DFT results

amorphous InGaZnO4 of low density (5.24 g/cm³), O atom (bonded to 1 Ga and 3 Zn; to 1 Ga and 2 Zn without the defect; 3.22 Å from the defect) at an O vacancy (charge 0; the missing O was bonded to 1 In, 2 Ga and 1 Zn; nearest metals Zn at 1.7 Å, Ga at 1.8 Å, Ga at 1.9 Å, In at 2.5 Å and Zn at 3.7 Å) | r²SCAN (remark: not checked against measurements; a learned potential made the glass; with the core hole its sign may differ) | O 1s binding energy shift in the initial-state approximation, relative to the O mean in the pristine film: 0.41 eV | O 1s binding energy shift in the initial-state approximation, relative to the same atom without the defect: 0.49 eV
dried a-SiO2 with strained, exposed Si sites and 1.4 free OH/nm², reaction aniline → NHPh* + H* (by N-H scission, opening one of the surface's Si-O bonds), 1.45 nm² cell | r2SCAN+rVV10 (remark: one patch of a glass that a learned potential made; the slab has a lower form) | bond distance of the new H-O bond in the final state: 0.97 Å | bond distance of the new N-Si bond in the final state: 1.72 Å